* rock-salt CdS, (001) surface plane, 10.8-Å-thick slab: vdW-DF2 γ_surf 0.43 J/m2